r2SCAN+U predicts that BaNiTeO$_{6}$ in No. 149 has a calculated density of 5.40 g/cm3 and an energy above the convex hull of competing phases of 14 meV/atom. BEEF-vdW, on RPBE's structures predicts that the (010) surface of TaMo in Cmmm has an adsorption energy ΔE_O calculated with the BEEF-vdW functional of -2.20 eV, an adsorption energy ΔE_N calculated with the BEEF-vdW functional of -1.73 eV and a difference in adsorption energies ΔE$_{ads}$(N) − ΔE$_{ads}$(O) at the BEEF-vdW level of 0.47 eV.